We ran optB88-vdW//rev-vdW-DF2 on the reaction MoBr4* + Zn* → MoBr3* + ZnBr* on Mo(110) precovered with 14.3 Zn per nm² (1.12 nm² cell) (remark: the same calculation in rev-vdW-DF2 missed its lab check on clean surfaces' barriers; the barrier may be too low, as DFT didn't follow the whole path; DFT didn't follow the whole path) and found that its barrier height from the separately adsorbed reactants is 0.19 eV.

When the reaction of adsorbed H2 with adsorbed Cl to form adsorbed HCl and adsorbed H on ruthenium (0001) is calculated with optB88-vdW//rev-vdW-DF2 (remark: the same calculation in rev-vdW-DF2 missed its lab check; probably too high; only an estimate, as no saddle converged), the barrier height from the separately adsorbed reactants is 1.42 eV.